Calculated properties

crystal; symmetry; system; method; volume [Å³ per atom]
Mg2LaTaO6; R3; -; MACE-MPA-0 (machine-learned potential); 12.5
Mg₂RuH₆; Fm3̄m; at 3 GPa; WC; 7.6
Li₃MgAl₄; P4̄m2; -; PET-OMAD-S (machine-learned potential); 16.7
Ru₃Ag₂Co₇; P3m1; -; PET-OMat-S (machine-learned potential); 12.9